Computed values

LDA predicts that ScAgCuAl in No. 216 has a DOS near EF (about ±0.2 eV) of 0.395 states/eV per atom and an average Fermi velocity of 5.749 10⁵ m/s.
PBEsol predicts that Ca2SSe in No. 123 (-1.5% biaxial strain in the (001) plane) has a V/N of 23.2 Å³ per atom.
SOGGA11 gives Na2PdO3 in No. 12 a conduction-band effective mass of 1.93 m_e.
HSE06 gives Zr2PdGe in No. 123 (remark: doubtful: it includes the strain energy of another functional's geometry) a formation energy from the elements of -0.62 eV atom⁻¹.
PBEsol gives PdTl2Cl6 in No. 225 a modulus of rigidity (Hill average) of 9.04 GPa, a Young's modulus (Voigt–Reuss–Hill average) of 23.58 GPa, an elastic tensor component C11 of 29.00 GPa, an elastic tensor component C12 of 15.68 GPa, an elastic tensor component C44 of 11.09 GPa and a VRH Poisson's ratio of 0.305.
vdW-DF3-opt2 predicts that Ca2AuO2Br in No. 166 (remark: without LO-TO splitting) has a top zone-centre optical mode of 586 cm⁻¹.
r2SCAN+rVV10 gives Zr2Se3Te in No. 156 a DOS near EF (about ±0.2 eV) of 0.159 states/eV per atom.
PBEsol gives La5YAu4Ga2 in No. 107 a modulus of rigidity (Hill average) of 20.70 GPa, a Young's modulus (Voigt–Reuss–Hill average) of 56.57 GPa, an elastic tensor component C11 of 107.3 GPa, an elastic tensor component C12 of 45.42 GPa, an elastic tensor component C13 of 60.12 GPa and an elastic tensor component C33 of 89.26 GPa.